First-principles data

GGA-PBEsol run on anatase TiO2, neutral V_Ti, 30-atom simulation cell finished: mean outward relaxation of the nearest neighbours around the defect = 0.189 Å, largest atomic shift in the host crystal = 0.421 Å
GGA-PBE run on ordered Mg0.5Zn0.5O (space group Cm), neutral V_Zn (site 2 of 3), 36-atom simulation cell finished: mean outward relaxation of the nearest neighbours around the defect = 0.253 Å, largest atomic shift in the host crystal = 0.377 Å
GGA-PBE run on Mg1 O3 Si1 (space group R32), neutral Mg_Si, 40-atom simulation cell finished: mean outward relaxation of the nearest neighbours around the defect = 0.187 Å, largest atomic shift in the host crystal = 0.236 Å
GGA-PBEsol run on ordered Si0.5Ge0.5 (space group R3m), neutral Ge_Si (next to 1 Ge and 3 Si), +2.4% biaxial strain in the (0001) plane (cubic {111}), 32-atom supercell finished: mean outward relaxation of the nearest neighbours around the defect = 0.041 Å, largest atomic shift in the host crystal = 0.041 Å
GGA-PBEsol run on ordered Cd0.5Mg0.5Te (space group P3m1), neutral V_Te (next to 3 Cd and 1 Mg), 36-atom simulation cell finished: mean outward relaxation of the nearest neighbours around the defect = -0.167 Å, largest atomic shift in the host crystal = 1.423 Å
GGA-PBEsol run on LiAuCuIn (space group F-43m), neutral Cu-on-Li antisite, 32-atom cell finished: mean outward relaxation of the nearest neighbours around the defect = -0.016 Å, largest atomic shift in the host crystal = 0.025 Å
GGA-PBEsol run on Ti2 Zr1 (space group P6/mmm), neutral V_Ti, 36-atom simulation cell finished: mean outward relaxation of the nearest neighbours around the defect = -0.042 Å, largest atomic shift in the host crystal = 0.077 Å
rev-vdW-DF2 run on SnBr2 (space group Pnma), neutral Sn vacancy, 24-atom cell finished: mean outward relaxation of the nearest neighbours around the defect = 0.003 Å, largest atomic shift in the host crystal = 1.029 Å
GGA-PBEsol run on Ag1 W3 (space group Pm-3m), neutral V_Ag, 32-atom simulation cell finished: mean outward relaxation of the nearest neighbours around the defect = -0.049 Å, largest atomic shift in the host crystal = 0.049 Å
GGA-PBEsol run on ordered Hf0.2Zr0.8Se2 (space group R-3m), neutral V_Se (site 5 of 5), 45-atom simulation cell finished: mean outward relaxation of the nearest neighbours around the defect = 0.004 Å, largest atomic shift in the host crystal = 0.477 Å
GGA-PBE run on ordered Zr0.5Ti0.5C (space group R-3m), neutral V_Zr, 28-atom simulation cell finished: mean outward relaxation of the nearest neighbours around the defect = 0.074 Å, largest atomic shift in the host crystal = 0.077 Å
r2SCAN meta-GGA run on Rh2 Sr1 (space group Fd-3m), neutral V_Sr, 24-atom simulation cell finished: mean outward relaxation of the nearest neighbours around the defect = -0.120 Å, largest atomic shift in the host crystal = 0.132 Å